First-principles data

crystal	space group	case	theory	remark	result
unsupported (001) nanosheet comprising 6 cationic layers of m-HfO<sub>2</sub> (P21/c)	-	2×1 cell, bare, doped with 1 N for O and 1 F for O per 53 Å² cell, dopants in the second cation layer	PBEsol on r2SCAN+rVV10 geometries	the same calculation in r2SCAN+rVV10 missed its lab check	segregation energy E<sub>seg</sub> relative to the slab center (negative = favorable) -0.033 eV per N
amorphous Al<sub>2</sub>O<sub>3</sub> with fluorine, reconstructed	-	one impact of a neutral 35 eV Ar atom, normal incidence (polar angle 0°), impact parameter 0.1 Å to the highest atom (F), 0.07 Å to F 1.3 Å above the top and 0.98 Å to Al at the top, slab temperature 0 K, depths below the host's topmost atom, negative above	r2SCAN molecular dynamics	one trajectory, not a mean; a learned potential made the glass	change in potential energy ΔU at t = 51.5 fs 11.97 eV; change in potential energy ΔU at t = 75.9 fs 20.15 eV; change in potential energy ΔU at t = 149.3 fs 19.34 eV; change in potential energy ΔU at t = 175.1 fs 16.44 eV; change in potential energy ΔU at t = 199.8 fs 15.53 eV; change in potential energy ΔU at t = 251.7 fs 12.67 eV
(101) face of α-cristobalite SiO<sub>2</sub> carrying 4.9 NH<sub>2</sub> per nm²	-	etch step (*O)SiF3 + HF(g) + HF(g) → *OH + HF(g) + SiF4(g) (HF breaking the last Si-O back bond, with a second HF as the proton's relay; once the site has reacted with 2 HF), simulation box with 1.63 nm² in-plane area	rev-vdW-DF2//r2SCAN+rVV10	not checked against measurements; a proton is already shared or passed in the adsorbed state; other bonds change too; the surface is metastable, as it has a lower form	total adsorption energy of the two co-adsorbed reactants (negative for exothermic adsorption) -1.57 eV
CH<sub>4</sub> on unpassivated Ge(111) (2×2) with adatoms and rest atoms	-	molecularly adsorbed at 0.60 per nm²	HSE06-D3//r2SCAN+rVV10	the same calculation in r2SCAN+rVV10 missed its lab check	E<sub>ads</sub> (negative for stable adsorption) -0.22 eV
indium gallium zinc oxide	P2/m	nearest-neighbor W<sub>In</sub>–V<sub>Ga</sub> pair, cation-ordered model, 6-fold O-coordinated In site, mean neighbour distance 2.19 Å, spin moment 1 μB at charge +1 and 0 μB at charge 0, higher-energy local minimum at charge +1	DD-r2SCAN + one-dimensional multiphonon theory with HSE06 coupling	the same atoms are lower as another defect; from an extrapolated curve; such values missed their lab check badly, and real capture can be far faster	direct MPE hole capture cross section at 300 K (initial charge 0) 3.3e-15 cm²
perovskite-type KTaO<sub>3</sub>	-	(111) film at 0% biaxial strain, space group Pm-3m, pseudocubic axes a ≤ b ≤ c, single domain at 0 K and fixed strain	r2SCAN+rVV10 with PBEsol's Born charges and ε∞	this method missed its lab check; the soft mode is very sensitive to the pseudopotentials	out-of-plane differential permittivity averaged over fields from −1 to +1 MV/cm 160; induced OOP polarization at a bias field of 1 MV/cm 14.11 μC/cm²; ESD (1 MV/cm, field normal to film) 6.01 J/cm³
bromine-terminated silicon (100) in the 2×1 reconstruction (one Br at each end of every dimer)	-	one impact of a neutral 50 eV Ar atom, incident at 30° from the normal, on a line that passes 1.73 Å from Br 2.1 Å above the top and 1.54 Å from Si 1.2 Å below the top, slab at 0 K	r2SCAN molecular dynamics	the slab is thin for this impact; one trajectory, not a mean	max. Ar depth relative to the highest host atom (positive below, negative above) 4.78 Å
In-Zn-O in the amorphous phase (In:Zn at. ratio 1:5)	-	O atom (bonded to 4 Zn; 3.26 Å from the defect) at an O vacancy (charge 0; the missing O was bonded to 1 In and 3 Zn; nearest metals Zn at 1.3 Å, Zn at 1.5 Å, Zn at 2.1 Å, In at 2.6 Å and In at 3.4 Å)	HSE06 on r2SCAN geometries	such values missed their lab check; a learned potential made the glass; includes a lasting rearrangement of the glass; the sign means little, as η is near 1	oxygen-17 quadrupolar coupling C_Q -1.94 MHz
ordered Hf<sub>0.5</sub>Zr<sub>0.5</sub>O<sub>2</sub>	Pc	nearest-neighbor Sr<sub>Hf</sub>–V<sub>O</sub> pair, polar orthorhombic phase, Hf and Zr in alternate (001) planes, charge +1, spin 1/2, on the O site with 2 Hf and 1 Zr at a mean 2.11 Å, about C1 symmetry, nucleus: O with 2 Hf at 2.11 to 2.18 Å, 1 O at 2.20 Å and 1 Zr at 2.21 Å, 2.2 Å from the atom with the most spin	r2SCAN on HSE06 geometries	this charge is never the stable one; in a test radical the isotropic part was over 25% off the all-electron value	¹⁷O isotropic hyperfine coupling constant -83.7 MHz; anisotropic part b of the ¹⁷O hyperfine interaction (A∥ = a<sub>iso</sub> + 2b) -74.5 MHz
amorphous In-Ga-Zn-O (In:Ga:Zn = 3:2:1)	-	O atom (bonded to 2 In and 1 Ga at 1.84 to 2.15 Å), no defects, quench #4	r2SCAN with semicore states	such values missed their lab check; a learned potential made the glass	oxygen-17 quadrupolar coupling C_Q 5.22 MHz
rhombohedral LaAlO3	R-3c	interstitial P	r2SCAN with HSE06 band edges	a lower state may be missing; such peaks were too low in GaN	emission peak energy for radiative hole capture in charge state +1 1.84 eV
the aqueous cleavage of the Si-N bond of SiF2-NH in the ring SiF2NH(SiH2NH)3 (a cluster model of silicon nitride) by H3PO4	-	3 further explicit waters, etchant at 1 mol/L, a second alternative to the lowest path found, associative path	LC-ωPBE-D3(BJ)/SMD//B3LYP-D4	this method missed its lab check; ωB97M-V's Si-N barriers are far below those from measured etch rates	Gibbs free energy of activation ΔG‡ at 25 °C for the greatest climb from the reactants or any previously reached minimum 53.7 kJ mol⁻¹